Calculated properties

crystal  system  method  remark  isotropic value of the ⁶⁷Zn hyperfine A tensor [MHz]  smallest-magnitude ⁶⁷Zn A-tensor principal component [MHz]  principal value of A(⁶⁷Zn) with the second-largest magnitude [MHz]  largest-magnitude principal value of the ⁶⁷Zn hyperfine tensor [MHz]
a-InGaZnO₄ at a low density of 5.53 g/cm³  Zn atom (neighbours O at 1.97, 2.00, 2.02, 2.08 and 2.27 Å; nearest metal Ga at 2.77 Å; 2.77 Å from the defect) at interstitial H (charge 0; as H on metal; nearest metals Zn at 1.8 Å, Zn at 1.8 Å, Zn at 2.8 Å, Ga at 3.1 Å and Ga at 3.1 Å)  r²SCAN  a learned potential made the glass; the structure isn't a minimum in HSE06; the isotropic part lacks core polarization; this form is never the stable one in HSE06  -7.9  -7.0  -7.9  -8.7
amorphous Ga-Zn oxide (Ga:Zn = 1:5)  Zn atom (neighbours O at 1.93, 1.98 and 2.00 Å; H at 1.68 Å; nearest metal Ga at 2.95 Å; 1.68 Å from the defect) at an O vacancy holding one H (charge 0; as H on metal; the missing O was bonded to 1 Ga and 3 Zn; nearest metals Ga at 1.6 Å, Zn at 2.0 Å, Zn at 2.1 Å, Zn at 2.8 Å and Ga at 3.2 Å)  LAK on r²SCAN geometries  not checked against measurements; a learned potential made the glass; the isotropic part lacks core polarization; this form is never the stable one in HSE06  77.4  71.0  72.0  89.1
amorphous oxide of Ga and Zn in the atomic ratio 1:1  Zn atom (neighbours O at 1.92, 1.94, 2.08 and 2.30 Å; nearest metal Ga at 2.79 Å; 5.45 Å from the defect) at an O vacancy holding one H (charge 0; as H on metal; the missing O was bonded to 2 Ga and 1 Zn; nearest metals Zn at 1.8 Å, Ga at 1.9 Å, Zn at 2.5 Å, Ga at 2.8 Å and Ga at 3.3 Å)  r²SCAN  not checked against measurements; a learned potential made the glass; the isotropic part lacks core polarization; this form is never the stable one in HSE06  11.8  3.3  13.4  18.9
amorphous mixed oxide of indium, gallium and zinc in the atomic proportions 1:3:6  Zn atom (neighbours O at 1.97, 2.03, 2.09 and 2.10 Å; H at 1.70 Å; nearest metal Zn at 2.95 Å; 1.7 Å from the defect) at interstitial H (charge 0; as H on metal; nearest metals Zn at 1.7 Å, In at 2.3 Å, Zn at 2.5 Å, Ga at 2.6 Å and Ga at 3.2 Å)  HSE06 on r²SCAN geometries  a learned potential made the glass; the structure isn't a minimum in HSE06; the isotropic part lacks core polarization; this form is never the stable one in HSE06  -52.9  -36.7  -54.2  -67.8
amorphous In-Zn oxide (In:Zn = 1:3)  Zn atom (neighbours O at 1.93, 1.95 and 1.98 Å; nearest metal Zn at 2.85 Å; 1.58 Å from the defect) at an O vacancy (charge +1; the missing O was bonded to 1 In and 3 Zn; nearest metals Zn at 1.6 Å, In at 2.1 Å, Zn at 2.1 Å, Zn at 2.5 Å and Zn at 3.1 Å)  r²SCAN  not checked against measurements; a learned potential made the glass; it may ionize in a larger cell; the isotropic part lacks core polarization; this form is never the stable one in HSE06  143  136  137  156
amorphous Ga-Zn oxide (Ga:Zn = 1:2)  Zn atom (neighbours O at 1.95, 1.95, 1.97 and 2.02 Å; nearest metal Zn at 2.77 Å; 4.14 Å from the defect) at an O vacancy (charge +1; the missing O was bonded to 1 Ga and 2 Zn; nearest metals Ga at 1.7 Å, Zn at 1.9 Å, Zn at 2.3 Å, Ga at 3.0 Å and Ga at 3.5 Å)  r²SCAN  not checked against measurements; a learned potential made the glass; the isotropic part lacks core polarization; this form is never the stable one in HSE06  3.9  3.3  4.0  4.4